B2 MgTl (Pm-3m) / DFT (PBEsol) / density of states within about 0.2 eV of the Fermi level: 0.384 states/eV per atom / mean Fermi velocity: 13.17 10⁵ m/s / shear modulus (Hill average): 5.25 GPa / Young's modulus (Hill average): 15.09 GPa / elastic constant C11: 42.37 GPa / elastic constant C12: 38.20 GPa